DFT results

the reaction HCOO* → HCO* + O* on Mo(110) | rev-vdW-DF2 (remark: not checked against measurements) | reaction energy E_rxn, non-interacting separate adsorbates: -1.48 eV
scandium trialuminide (Al3Sc) [Pm-3m], nitrogen atoms inserted at random interstitial positions, concentration of 2.9 per 100 host sites, no thermal vibrations, isotropic average | LDA + Kubo-Greenwood on PBEsol geometries (remark: not checked against measurements; over 15% unsure, as the sampled cells differ) | electrical resistivity in the T → 0 limit: 42.7 μΩ·cm | residual resistivity per unit defect concentration: 15 μΩ cm per % of sites
gaseous Si(OH)(OMe)3, name: hydroxytrimethoxysilane | r2SCAN-D4//ωB97X-D3(BJ) (remark: not checked against measurements) | vertical IE: 9.58 eV | AIE: 9.17 eV
EtSH adsorbed on hydroxylated wurtzite ZnO(0001), with 5.6 bridging OH per nm², coverage 0.92 per nm², reacted: split into C2H5S (on Zn) and H (on O), 1 S-H bond opened | ωB97M-V//r2SCAN+rVV10 (remark: not checked against measurements; the slab has an unscreened polarization field; other products may be lower) | reactive adsorption energy relative to the gas-phase molecule (negative = exothermic): -1.87 eV
the 180° domain wall on (21-30) in wurtzite GaP, an IDB* with a kink every 2½ cells, whose step moves those kinks | HSE06 on r2SCAN+rVV10 geometries (remark: not checked against measurements) | wall energy: 272.9 mJ/m² | ΔE‡ for a one-step displacement of the whole domain wall, per wall area: 194.8 mJ/m²
isolated system of one neutral indium atom and one neutral tungsten atom, lowest-lying state found, classical elastic scattering, repulsive part of the interaction, In initially at rest, vs. W lab kinetic energy | scalar-relativistic r2SCAN (remark: not checked against measurements) | nuclear stopping cross section at 260 eV: 678 eV Å² | nuclear stopping cross section at 780 eV: 1310 eV Å² | nuclear stopping cross section at 2601 eV: 2510 eV Å² | nuclear stopping cross section at 7803 eV: 4260 eV Å²
aqueous cleavage of the Si-Sb bond of SiH2(OH)-SbH2 (a cluster model of antimony-doped silicon) by OH⁻, 3 additional explicit water molecules, 1 M etchant, direct pathway without an adduct, not the lowest path found | PBE0-D3(BJ)/SMD//B3LYP-D4 (remark: this method missed its lab check) | Gibbs energy of activation at 25 °C taken as the largest increase from the reactants or any preceding minimum: 64.4 kJ mol⁻¹
[Sb(OH)3](aq) + C3H4O4(aq) = [Sb(C3H2O4)(OH)(H2O)](aq) + H2O, ligand, in any protonation state: malonate | LC-ωPBE-D3(BJ)/SMD//B3LYP-D4 with no outer waters (remark: not checked against measurements, and ωB97M-V/SMD's mean absolute error on binding constants is 8.1 log units) | log10(Keq) at T = 25 °C: 0.5
non-crystalline In–Ga–Zn oxide with [In]:[Ga]:[Zn] = 10:1:1, O atom (bonded to 4 In at 2.04 to 2.56 Å), quenched structure 4, no defects | LAK on r2SCAN geometries (remark: such values missed their lab check; a learned potential made the glass) | ¹⁷O quadrupolar coupling constant C_Q: 3.69 MHz
H interstitial in amorphous In-Ga-Zn-O (In:Ga:Zn = 2:1:2), Δμ = 0 relative to ½H2, EF = CBM, sample 4 with 161 atoms | DFT (r2SCAN) (remark: a learned potential made the glass; not checked against measurements) | minimum formation energy across sites in the -1 charge state, excluding non-hydride configurations at -1: 1.00 eV
hydroxylated β-Ga2O3(010), with 5.8 terminal OH and 5.8 bridging OH per nm², C atom (in C2H5S; bonded to 2 H, C and S) of the adsorbed product of the step OH* + EtSH → SEt* + H2O, coverage 0.73 per nm² | HSE06 ΔSCF on r2SCAN+rVV10 geometries (remark: not checked against measurements; the product may have lower forms) | core-level C 1s binding-energy shift (relative to C bonded to 2 H, C and S in gaseous EtSH): -1.32 eV
reaction of adsorbed RhF5 with adsorbed AlH3F to form adsorbed RhHF5 and AlH2F on Rh(111) | harmonic transition-state theory on optB88-vdW//rev-vdW-DF2 (remark: the same calculation in rev-vdW-DF2 missed its lab check on barriers; a bond is so stretched that an adsorbate may be little more than its pieces; a much lower path may exist; only an estimate, as no saddle converged; further bonds break past the saddle) | log₁₀(k_−1/s⁻¹), reverse step, per site with θ = 1 for each reacting adsorbate, T = 300 °C: 3.0